DFT results

Formula, Symmetry, System, Theory, Remark, Result, observed
spinel CuCr2Se4, -, -, PBEsol, -, lattice constant a 10.23 Å; density 6.000 g/cm³; mean distance to the nearest neighbour 2.385 Å; mean distance from Cu to its 4 nearest neighbours 2.346 Å, "a = 10.365 Å (spinel), density = 5.818 g/cm³ (spinel, ceramic, X-ray density)"
β-cristobalite-type GeO2, I-42d, "(110) surface, 7.2 Å film", PBEsol, -, ionization potential 8.13 eV, -
Ca-Mg-Y compound Ca2Mg6Y, "P6/mmm, hexagonal", "(11-20)-oriented surface, 13.6 Å film", HSEsol, -, calculated band gap 0.00 eV, -
Zr-Pt-Pd-Al compound Zr2PtPdAl2, "P-6m2, hexagonal", "neutral vacant Pt site (VPt), 36-atom cell", HSE06, -, density of states within about 0.4 eV of the Fermi level 0.490 states/eV per atom, -
Cd5Zn3S6Te2, "R3m, rhombohedral", "Hg dopant on a Cd site (HgCd) (site 5 of 5), 1 in 15", r2SCAN, -, calculated gap between filled and empty levels 0.000 eV, -
YWO4, C2/c, "(010) surface, 5.5 Å film", SevenNet-0 (machine-learned potential), -, surface energy 0.52 J/m², -
(0001) hexagonal LaH3O3 surface, -, 7.6 Å film, HISS, -, calculated smallest direct gap 6.501 eV, -
Co-Pt-Pd-Ni compound Co3Pt2Pd2Ni, "P-4m2, tetragonal", "Cu dopant on a Pd site (CuPd), 1 in 8", PBEsol, -, density of states within about 0.4 eV of the Fermi level 1.263 states/eV per atom; spin polarisation near the Fermi level -58.42 %; net spin moment of the cell 30.25 μB; largest spin moment on one atom 1.890 μB, -
(010) MgGeN2 surface, "P21/c, monoclinic", 9.8 Å film, PBEsol, -, ionization potential 5.46 eV, -
BaSc2Pt2, I4/mmm, -, r²SCAN+SOC, -, density of states within about 0.4 eV of the Fermi level 0.733 states/eV per atom, -
calcium lanthanum tantalum oxide (Ca2LaTaO6), "C2/m, monoclinic", "(010)-oriented surface, 5.9 Å film", SevenNet-0 (machine-learned potential), -, surface energy 0.74 J/m², -
V-W compound V8W5, "R-3m, rhombohedral", "neutral vacant vanadium site (Va(V)) (14-fold site), 52-atom cell", optB88-vdW, -, density of states within about 0.4 eV of the Fermi level 0.961 states/eV per atom, -
L12 AuCu3, "Pm-3m, cubic", "Zr dopant on an Au site (ZrAu), 1 in 8", PBEsol, -, substitution energy 0.16 eV, -
Mg2SiGePAs3, "P1, triclinic", -, HSE06, -, energy of mixing from Mg2Si2PAs3 and Mg2Ge2PAs3 in the C2 structure -0.219 meV/atom, -
Rb2PtAs2, C2/c, "neutral Li interstitial, 30-atom cell", PBEsol, -, net spin moment of the cell 1 μB; largest spin moment on one atom 0.131 μB, -
calcium gold germanide (CaAu6Ge2), "P4/mmm, tetragonal", "neutral vacant Au site (VAu) (12-fold site), 36-atom cell, from the pure elements", HSE06, doubtful: it includes the strain energy of another functional's geometry, defect formation energy 0.32 eV, -
barium lanthanum ruthenium oxide (Ba2LaRuO6), "R-3, rhombohedral", "N dopant on an O site (NO), 1 in 18", r2SCAN, not the ground state, net spin moment of the cell 6 μB; largest spin moment on one atom 1.807 μB, -
La-Pd-Ga-Al compound LaPdGaAl, "R3m, rhombohedral", -, BLYP, -, calculated band gap 0.00 eV, -
Zn6Te5S, "P31m, trigonal", -, HSE06, -, energy of mixing from ZnTe and ZnS in the P63mc structure 20.42 meV/atom, -
CuGeP2, "I-42d, tetragonal", -, PET-OMAD-S (machine-learned potential), -, elastic constant C44 27.96 GPa; Poisson's ratio (Hill average) 0.398, -
Sr-Mg compound SrMg4, "I4/m, tetragonal", "(110)-oriented surface, 20.3 Å film", BLYP, -, density of states within about 0.2 eV of the Fermi level 0.656 states/eV per atom, -
Mo2Ru3Si3Ge2, "P2/m, monoclinic", "neutral vacant Mo site (VMo), 30-atom cell, from the pure elements", HSE06, doubtful: it includes the strain energy of another functional's geometry, defect formation energy 0.25 eV, -
HfZrNb3MoN6, "Amm2, orthorhombic", -, HSE03, -, density of states within about 0.4 eV of the Fermi level 0.285 states/eV per atom, -
NbPtGe, Pnma, "(001) surface, 7.5 Å film", r2SCAN, -, mean distance to the nearest neighbour 2.554 Å; distance between the film's outermost nuclei 6.240 Å; shortest distance between two atoms 2.446 Å, -